Calculated properties

Task: estimate the r2SCAN with a full core hole result for an O atom (neighbours In at 2.05 Å (which has 5 O), In at 2.11 Å (5 O), In at 2.12 Å (6 O)) in In-Ga-Zn oxide (amorphous, 10:1:1 metal atomic ratio) (melt-quench model no. 7, without defects, 1 eV smearing, energy calibration from the experimental ZnO peak position) (remark: such values missed their lab check; a learned potential made the glass).
Answer: photon energy at which the O K-edge absorption cross section first reaches 0.25 Mb 530.75 eV, O K-edge absorption centroid position in the 528–548 eV window 538.23 eV, 1st peak energy in O K-XANES (of 3 peaks) 533.8 eV, photon energy of O K-edge absorption peak 2 of 3 539.1 eV and oxygen K-edge NEXAFS peak position (3rd peak out of 3) 543.5 eV

Task: estimate the B3LYP-D4/C-PCM result for the second transition state in the aqueous cleavage of the Si-Sb bond of Si(OH)3-SbH2 (a cluster model of antimony-doped silicon) by OH⁻ (3 further explicit waters, etchant at 1 mol/L, associative path; at this point: Si-Sb breaks).
Answer: Si–Sb distance to the leaving group 3.124 Å and magnitude of the unstable-mode frequency 105 1/cm